Simulation summary

Within DD-PBE0 on HSE06 geometries, a vacancy–H defect pair (V(Si)–H(i)) in Si-I (charge 0, spin 1/2, about Cs symmetry, nucleus: Si with 4 Si at 2.36 Å, 3.8 Å from the atom with the most spin) is found to have a net unpaired spin inside the atomic Voronoi polyhedron of 0.037 electrons.